Simulation summary

formula	symmetry	case	method	remark	work function [eV]
BaCuSi(112̄0) surface	P6̄m2, no. 187	8.2 Å film	TM	-	2.8
CrMn₂Si(110) surface	Fm3̄m, no. 225	3.9 Å film	r²SCAN	doubtful	4.7